Calculated properties

Crystal  Space group  Method  Result
CoTi2O2(PO4)2  P21/c  r2SCAN+U  bulk modulus 105 GPa
MnNi6Zn  Fm-3m, No. 225  r2SCAN meta-GGA  largest atomic moment 3.43 μB; magnetisation 0.86 T; size of the spin polarisation at Fermi level 31 %; lead of parallel spins over the best other order 58 meV per magnetic atom
ZrNb2O7  Pa-3, No. 205  r2SCAN meta-GGA  strongest infrared line 717 cm⁻¹; strength of the strongest infrared line 9256 km/mol per formula unit; strength per volume of all the infrared lines 85.71 km/mol per Å³; share of the strongest infrared line in the strength of all 55 %; highest vibration at Γ, without the longitudinal shift 990 cm⁻¹
MnFe2Co3  P4/mmm, No. 123  r2SCAN, with independent particles  film's extinction coefficient k at 365 nm 3.44; film's refractive index n at 365 nm 2.86